DFT results

Calculations on GeSi5 (space group P3m1) with GGA-PBE yield a lowest zone-center optical phonon frequency (negative if imaginary) of 59.94 cm-1.

With LDA, we obtain for PbSnSSe (space group Pm) a lowest zone-center optical phonon frequency (negative if imaginary) of 29.13 cm-1.

Calculations on Ge5Si3 (space group P3m1) ([0001] axis strained uniaxially by -1.2%) with GFN1-xTB (tight binding) yield a lowest zone-center optical phonon frequency (negative if imaginary) of 43.68 cm-1.

With PBE+D3(BJ), we obtain for In2O2ClBr (space group Pmm2) (sheared by +2.25% between the [100] and [001] axes) a lowest zone-center optical phonon frequency (negative if imaginary) of 52.12 cm-1 and an average high-frequency dielectric constant of 3.946.

With SevenNet-l3i5 (machine-learned potential), we obtain for RhLi (space group P-6m2) a lowest zone-center optical phonon frequency (negative if imaginary) of 131.0 cm-1.

Calculations on cubic Laves phase Al2Lu (space group Fd-3m) (constrained to the ScAl2 lattice) with PET-OMat-S (machine-learned potential) yield a lowest zone-center optical phonon frequency (negative if imaginary) of 120.2 cm-1.

Calculations on AlCoRuNb (space group P4mm) ([001] axis strained uniaxially by +1%) with SevenNet-0 (machine-learned potential) (remark: doubtful: it relaxed to a cell whose proportions differ from the given one's by over 8%) yield a lowest zone-center optical phonon frequency (negative if imaginary) of 87.71 cm-1.

Calculations on monoclinic indium vanadate (space group C2/m) with GGA-PBEsol yield a lowest zone-center optical phonon frequency (negative if imaginary) of 37.89 cm-1, an average high-frequency dielectric constant of 4.115 and a direction-averaged n(0) of 2.029.

With MACE-MPA-0 (machine-learned potential), we obtain for TlSc3N (space group Pm-3m) a lowest zone-center optical phonon frequency (negative if imaginary) of 107.9 cm-1.

With PET-OMat-S+D3(BJ) (machine-learned potential), we obtain for SnNa2TeO6 (space group R-3) a lowest zone-center optical phonon frequency (negative if imaginary) of 65.74 cm-1.

Calculations on V4C3N (space group Pm-3m) with GFN1-xTB (tight binding) yield a lowest zone-center optical phonon frequency (negative if imaginary) of 181.9 cm-1.

Calculations on InScYN3 (space group P3m1) (sheared by +2.4% between the [11-20] and [0001] axes) with GGA-PBE yield a lowest zone-center optical phonon frequency (negative if imaginary) of 92.98 cm-1.

Calculations on SrHfSb2Se2 (space group P4mm) with r²SCAN yield a lowest zone-center optical phonon frequency (negative if imaginary) of -44.02 cm-1.

With PET-OMat-S (machine-learned potential), we obtain for ZnCdSSe (space group P3m1) (-2.4% [0001] uniaxial strain, lateral dimensions fixed) a lowest zone-center optical phonon frequency (negative if imaginary) of 44.43 cm-1.

Calculations on ZrNbMo2Si4 (space group Pmmm) with PET-OMat-S (machine-learned potential) yield a lowest zone-center optical phonon frequency (negative if imaginary) of -127.3 cm-1.

Calculations on strontium germanate (space group R32) (pressure: 20 GPa) with GGA-PBE yield a lowest zone-center optical phonon frequency (negative if imaginary) of -50.73 cm-1.